DFT results

| Formula | Space group | Case | Method | Remark | Result | observed |
|---|---|---|---|---|---|---|
| CuNi3Te8 | P-3m1, no. 164 | - | r²SCAN+rVV10 | - | bulk modulus 58 GPa | - |
| Si15C12N4 | I-43m | neutral N vacancy, N-rich | r2SCAN | - | ΔEf 4.72 eV | - |
| Ni3InAs | P-6m2, no. 187 | - | r2SCAN | - | modulus of rigidity 39 GPa; modulus of elasticity in tension 108 GPa | - |
| K4Sc2S5 | P21/c, no. 14 | - | r²SCAN+rVV10 | - | volume per atom 25.9 Å³ per atom | - |
| MnCo5Pt4 | Cmcm, no. 63 | (312) facet | r2SCAN | - | surface energy per unit area 1.97 J m⁻² | - |
| Mg6Se5S | C2/m, no. 12 | - | HSE06 | - | volume per atom 19.9 Å³ per atom | - |
| Rb2In4Se7 | P31c, no. 159 | (10-10) facet | r²SCAN+rVV10 | perhaps lowered by a distortion | surface energy per unit area 0.47 J m⁻² | - |
| ScTi4N6 | Cmcm, no. 63 | (130) facet | r2SCAN | - | surface energy per unit area 1.57 J m⁻² | - |
| Lu21In6HfN28 | R-3, no. 148 | - | r2SCAN | - | net magnetization 0.00 Bohr magnetons per atom | - |
| CoHfO3 | R-3, no. 148 | - | r²SCAN+U | - | maximum local magnetic moment 2.62 μB; magnetisation μ0M 0.00 T; energy of the lowest non-ferromagnetic order relative to the ferromagnetic state -2 meV per magnetic atom | - |
| SmThGe2 | Amm2, no. 38 | - | r2SCAN | - | volume per atom 25.1 Å³ per atom | - |
| Ta2SiTe4 | P21/c, no. 14 | - | HSE06 | - | calculated VBM–CBM gap 0.29 eV | - |
| Li11RhMo6O24 | P1, no. 1 | (10-1) facet | r2SCAN | - | surface energy per unit area 0.40 J m⁻² | - |
| ordered GeTe0.2S1.8 | P-4, no. 81 | - | r2SCAN | - | volume per atom 25.5 Å³ per atom | - |
| Rh3Pt3Sn2Bi4 | P-3m1, no. 164 | - | r²SCAN+rVV10 | - | volume per atom 20.8 Å³ per atom | - |
| Sc2Os | Pnma, no. 62 | (201) facet | r2SCAN | - | electron work function 3.27 eV | - |
| SrBi2O4 | C2/c, no. 15 | (22-1) facet | r²SCAN+U | - | surface energy per unit area 0.39 J m⁻² | - |
| CsRbWMo2Tc3Sb3Se3 | P21/m, no. 11 | - | r²SCAN+rVV10 | - | particle elongation (Gibbs–Wulff construction) 3.73; equilibrium crystal shape (ECS) flatness 1.02; proportion of the equilibrium particle surface occupied by the dominant facet type 29 %; mean specific surface energy of the Wulff polyhedron 0.38 J m⁻²; formation energy ΔEf for a 5 nm crystallite -0.374 eV atom⁻¹; sphericity of the equilibrium crystal shape 0.76 | - |
| Sr23Zr4GeO32 | Cm, no. 8 | - | PBE0 | - | density 4.73 g/cc; energy above the convex hull of competing phases 40 meV atom⁻¹ | - |
| Lu2Te3 | C2/m, no. 12 | - | r²SCAN+D4 | - | density 7.34 g/cc; energy above the convex hull of competing phases 56 meV atom⁻¹ | Lu2Te3 (Fddd): density 7.8 g/cm³ |
| GdSc23Te12Se24 | Pmm2, no. 25 | (101) facet | r²SCAN+rVV10 | - | surface energy per unit area 0.58 J m⁻² | - |
| SiOS3 | R-3, no. 148 | - | r²SCAN+rVV10 | - | volume per atom 21.8 Å³ per atom | - |
| ordered AlSb0.5P0.5 | P-4m2, no. 115 | (112) facet | r²SCAN+rVV10 | - | surface energy per unit area 0.82 J m⁻² | - |
| CaBeO2 | I-42d | - | r2SCAN | - | bulk modulus 137 GPa | - |
| BeZrN2 | P3m1, no. 156 | - | HSE06 | - | calculated minimum vertical gap between the valence and conduction bands 3.61 eV; calculated energy gap including spin-orbit interaction 2.94 eV | - |
| Mg14GeTe16 | I-42m | - | r²SCAN+rVV10 | - | volume per atom 33.7 Å³ per atom | - |
| ZnHfTa2O8 | P-421m, no. 113 | - | HSE06 | - | static dielectric constant 37.1 | - |
| Ni3Ga2Al2 | I4/mmm, no. 139 | (110) facet, NM calculation | r2SCAN | - | electron work function 4.65 eV | - |
| Ba2AgAsSe | P63/mmc, no. 194 | - | HSE06 | - | volume per atom 31.3 Å³ per atom | - |
| double perovskite Ba2CoMoO6 | - | - | r²SCAN+U | - | bulk modulus 140 GPa | - |
| cubic perovskite RbTaO3 | - | (100) facet | r2SCAN | - | valence band maximum below the vacuum level 4.17 eV | - |
| NaTa6Nb4S4 | P4/mmm, no. 123 | - | r2SCAN | - | density 9.40 g/cc; energy above the convex hull of competing phases 51 meV atom⁻¹; cohesive energy (E_coh) 6.41 eV atom⁻¹; N(EF) 0.63 per eV per atom | - |